A Cl atom (in ClMoO2; bonded to Mo) of the adsorbed product of the step MoO2Cl2 → MoO2Cl* + Cl* on p(2×1)-O/Mo(110) (0.5 ML, threefold hollow) (coverage 0.89 per nm²) was studied in r²SCAN on r²SCAN+rVV10 geometries (remark: the product may have lower forms), where its Cl Bader charge (ground state) equals -0.49 e, its Bader charge of Cl with the core hole (hole charge included) equals 0.04 e and its Bader electron gain ΔN of the adsorbate in response to core ionization (overestimates the transferred charge) equals 0.79.

gaseous SnMe3(NHMe) (name: trimethyl(methylamido)tin) was studied in binary-encounter-Bethe (BEB) theory on G0W0 levels//ωB97X-D3(BJ) (remark: not checked against measurements), where its energy of the electron-impact ionisation cross-section maximum equals 68 eV.

Within r²SCAN ΔSCF, a pair made of Sn on the In site and C on the P site (SnIn–CP) in zincblende indium(III) phosphide (charge 0, atom: C with 1 Sn at 2.18 Å and 3 In at 2.27 Å, part of the defect) (remark: such values missed their lab check; one k-point can split like atoms by about 0.3 eV) is found to have a C 1s core-level binding energy shift relative to substitutional C on the P site in charge state -1 of 0.65 eV, a C 1s BE shift due to initial-state effects, relative to the C-on-P defect at q = -1 of 0.64 eV and a core-hole screening contribution to the C 1s binding-energy shift with respect to substitutional C_P with charge -1 of 0.01 eV.

Within HISS, a pair made of Si on the Ga site and N on the O site (SiGa–NO) in IGZO (InGaZnO4) (P2/m) (with its cations ordered, on the O site with 2 Ga + 2 Zn neighbours at a mean 2.03 Å, net spin 1 μB at charge +3 and 0 μB at charge +2) (remark: the pair isn't bound at some charges; this method missed its lab check) is found to have an ε(3+/2+) − Ev of 1.27 eV and an Ec − ε(3+/2+) of 2.78 eV.

Within RPBE//rev-vdW-DF2, SiH2I2 adsorbed on Ni-terminated δ-Ni2Si(100) (axes b < a < c) precovered with 13.4 Si per nm² (1.05 nm² cell) (remark: the same calculation in rev-vdW-DF2 missed its lab check on clean surfaces; an adsorbate has partly split; an adsorbed state may be short-lived; it may split as it lands; it binds differently on the clean surface) is found to have a change in adsorbate binding energy from the clean surface (positive = weakened, negative = strengthened) of 1.64 eV.

Within r²SCAN+rVV10 on rev-vdW-DF2 geometries, an ordered monolayer of the alkyne C12H5F17 (R-C≡CH → RCC* + ½ H2, R = 1H,1H,2H,2H-perfluorodecyl) on bare Ag(111) surface (remark: this kind of calculation missed its lab check) is found to have an energetically most favorable coverage on a per-molecule basis (out of 2.32, 2.78 and 3.47) of 3.47 molecules/nm².

O in-diffusion at Co/Si-terminated CoSi(100) (the most weakly bound atom of an adsorbed layer of 5.1 O atoms/nm² (4 per cell), with the others left on the surface, from its most stable site on the surface to that up to 2.15 Å deep) was studied in rev-vdW-DF2 (remark: not checked against measurements; rough, as the saddle is mainly a motion of other atoms; the saddle leads to a state with another adatom moved), where its zero-point vibrational energy (ZPVE) correction to the barrier height equals -0.02 eV and its prefactor of the rate constant at 300 °C equals 5.3e+12 s⁻¹.

Rh on the Si site (RhSi) in 3C-silicon carbide (F-43m) (net spin 0 μB at charge +1 and 1 μB at charge 0) was studied in HSE06 hybrid DFT (remark: from an extrapolated curve; such barriers missed their lab check, and real ones can be far lower), where its classical electron capture barrier at charge +1 from the configuration coordinate diagram equals 0.04 eV.